* O/TiN(100) with 1.4 O atoms nm⁻² adsorbed on the originally clean surface, reaction O(g) → O(surface), 0.71 nm² slab cell: RPBE//r2SCAN+rVV10 (remark: not checked against measurements; a rebuilt layer, which a real surface needn't reach) mean reaction energy (from zero up to this coverage) -5.79 eV
* amorphous Ga2O3, O atom (bonded to 3 Ga; 3.39 Å from the defect) at an O vacancy (charge +2; the missing O was bonded to 3 Ga; nearest metals Ga at 2.1 Å, Ga at 2.4 Å, Ga at 3.0 Å, Ga at 3.2 Å and Ga at 3.5 Å): DFT (r2SCAN) (remark: such values missed their lab check; a learned potential made the glass; the structure isn't a minimum in HSE06; includes a lasting rearrangement of the glass) quadrupole coupling C_Q of ¹⁷O 6.59 MHz, field-gradient asymmetry η 0.23